Calculated properties

| crystal | system | method | remark | log₁₀ of the uptake-rate ratio of TiN(100) to SiO2 at 250 °C |
|---|---|---|---|---|
| bare (100) face of TiN vs. amorphous SiO2 with 4.1 OH per nm² | initial uptake of WF6 after the inhibitor bis(dimethylamino)dimethylsilane (100 Pa; a full layer wherever it stays), P_prec = 10 Pa | transition-state theory on optB88-vdW//r2SCAN+rVV10 (no better than guessing on published processes) | r2SCAN+rVV10 missed its lab check on sticking probabilities; first steps on ideal surfaces, not a film's selectivity; one patch of a glass that a learned potential made; the slab has a lower form; this approach missed its lab check on selectivity | 13.3 |